{"compound": "HgSe", "space_group": "P4/nmm, tetragonal", "method": "DFT (PBE)", "density [g/cm³]": 8.09, "energy above competing phases [meV/atom]": 212, "cohesive energy [eV/atom]": 1.40, "states at Fermi level [per eV per atom]": 0.03, "observed": "HgSe (F-43m): cohesive energy 344 kJ/mol (heats of formation); HgSe (sphalerite, F-43m): density 8.239 g/cm³ (298 K, X-ray density)"}